Simulation summary

Formula	Case	Method	Remark	Result
Mo(110)-(2×1)-O (θ = 1/2, 3-fold hollow sites)	surface Mo atom (bonded to O and 10 Mo, and to O of the adsorbate; 1.1 Å below the adsorbate-free surface's top heavy atom) beside intact adsorbed tBuCOOH, adsorption density 0.89 nm⁻²	r²SCAN ΔSCF on r²SCAN+rVV10 geometries	its lab check passed, but had no case like this	BE(Mo 3d5/2) relative to the Fermi edge with single-line experimental calibration 228.20 eV; ΔBE(Mo 3d5/2) vs. the substrate peak 0.30 eV; initial-state term of ΔEB(Mo 3d5/2) relative to the substrate line 0.44 eV; final-state (screening) contribution to the Mo 3d5/2 binding energy shift from the substrate line -0.14 eV
(101)-oriented α-cristobalite SiO2 with a single-silanol surface concentration of 4.9 × 10¹⁴ cm⁻²	Mo atom (in Cl3H3MoN2; bonded to N and 3 Cl, and to O of the surface) of the adsorbed product of the step O-MoCl4* + N2H4 → O-MoCl3(NHNH2)* + HCl (earlier: MoCl5 binds at O-H and loses Cl as HCl), adsorption density 0.61 nm⁻²	r²SCAN ΔSCF on r²SCAN+rVV10 geometries	its lab check passed, but had no case like this; its calibration, in a metal, may not carry over; the product may have lower forms; about the mean of a spin-split line; functionals disagree widely; less sure for a transition metal in a compound	Mo 3d5/2 core-level binding energy (CLBE, from the surface's pre-adsorption vacuum level, aligned to one measured peak) 237.03 eV